Calculated properties

We ran one-shot HSE06 on r2SCAN+rVV10 orbitals and geometries on a free-standing (001) film of 6 cation layers cut from monoclinic (P21/c) ZrO2 (with 2 × (O replaced by 2 F) on each face per 27 Å² cell) (remark: this method missed its lab check; the k-mesh can miss a band edge) and found that its bulk-referenced ionization potential (average of the two surfaces) is 10.06 eV.
We ran HSE06 on r2SCAN+rVV10 geometries on a freestanding (100)-oriented HfO₂ thin film 6 cation layers thick, cut from the ferroelectric orthorhombic Pca2_1 phase (polar axis along c, 4 H₂O adsorbed on each surface per 25 Å² cell) (remark: this method missed its lab check; some molecules are loosely bound and turn easily; sensitive to the arrangement of H; the k-mesh can miss a band edge) and found that its bulk-referenced ionization potential (average of the two surfaces) is 6.39 eV.